the study of doping limits (r²SCAN+rVV10, against HSE06's band edges) run on CaB2C4 (Amm2, #38) finished: p-type doping limit above the valence-band top = 0.27 eV, n-type doping limit below the conduction-band bottom = -1.56 eV
DFT (r2SCAN) run on Hf5Ge4 (Pnma) finished: shear modulus = 80 GPa, Young's modulus = 201 GPa